DFT results

Calculations on Zr$_{2}$CoSi$_{2}$ [C2/m] (-0.8% uniaxial strain along [010]) with DFT-r2SCAN yield a cell parameter a of 9.949 angstrom, a cell length b of 3.839 angstrom, a cell parameter along the c axis of 9.457 angstrom, a calculated density of 6.235 g/cm3, an average nearest-neighbor distance of 2.461 angstrom and a distance from cobalt to the closest atom in its first coordination shell of 2.249 angstrom.

With MACE-MPA-0 (machine-learned potential), we obtain for MgCd2ZnSe4 [Cm] an incompressibility of 44 GPa.

With DFT (LDA), we obtain for Al4NPAs2 [P-42m] (+1% biaxial strain in the (001) plane) an electronic density of states near the Fermi level (within about 0.2 eV) of 0.034 states/eV per atom.

With DFT-r2SCAN, we obtain for BaCaPCl [R3m] a cell parameter a of 4.417 angstrom, a cell parameter along the c axis of 21.59 angstrom, a calculated density of 3.329 g/cm3 and an average nearest-neighbor distance of 3.017 angstrom.

Calculations on Cr2FeAl [Pmmm] (+1.2% biaxial strain in the (001) plane) with PET-OMat-S (machine-learned potential) (remark: without LO-TO splitting) yield a highest optical phonon frequency at Γ of 409 cm-1.

Calculations on Y$_{3}$ScAg$_{4}$ [Im-3m] with DFT (LDA) (remark: doubtful: it includes the strain energy of another functional's geometry) yield a ΔE$_{mix}$ vs. Pm-3m YAg and Pm-3m ScAg of 18.34 meV atom⁻¹.

With DFT-PBEsol, we obtain for Mg₃CdSSeTe₂ [No. 8] (pressurized to 2 GPa) a static dielectric constant of 8.

With PET-MAD-S 1.6 (machine-learned potential), we obtain for HfNb3C2P2 [P3m1] a mean atomic volume of 14 Å^3/atom.